When YSc<sub>3</sub> (P-6m2) is calculated with r²SCAN, the reflectance at 450 nm is 58 %, the reflectance at 550 nm is 55 %, the reflectance at 633 nm is 54 % and the reflectance at 650 nm is 53 %.

When CaPt<sub>2</sub>InSi (P4/nmm) is calculated with r²SCAN, the reflectance at 450 nm is 50 %, the reflectance at 550 nm is 63 %, the reflectance at 633 nm is 66 % and the reflectance at 650 nm is 64 %.

When TaNb<sub>6</sub>Pd (I4/mmm) is calculated with r²SCAN, the reflectance at 450 nm is 62 %, the reflectance at 550 nm is 68 %, the reflectance at 633 nm is 69 % and the reflectance at 650 nm is 70 %.

We ran r²SCAN on RhIrPt (P3m1) and found that its reflectance at 450 nm is 75 %, its reflectance at 550 nm is 77 %, its reflectance at 633 nm is 79 % and its reflectance at 650 nm is 79 %.

When ZrTi<sub>2</sub>ZnC (P4/mmm) is calculated with r²SCAN, the reflectance at 450 nm is 50 %, the reflectance at 550 nm is 53 %, the reflectance at 633 nm is 49 % and the reflectance at 650 nm is 49 %.

When SrAg<sub>4</sub>As<sub>2</sub> (R-3m) is calculated with r²SCAN, the reflectance at 450 nm is 44 %, the reflectance at 550 nm is 49 %, the reflectance at 633 nm is 49 % and the reflectance at 650 nm is 49 %.

When SrCaNiZn (R3m) is calculated with r2SCAN+rVV10, the reflectance at 450 nm is 52 %, the reflectance at 550 nm is 63 %, the reflectance at 633 nm is 60 % and the reflectance at 650 nm is 61 %.

When Ba<sub>2</sub>Sr<sub>6</sub>IrPt (Fm-3m) is calculated with r²SCAN, the reflectance at 450 nm is 44 %, the reflectance at 550 nm is 51 %, the reflectance at 633 nm is 45 % and the reflectance at 650 nm is 45 %.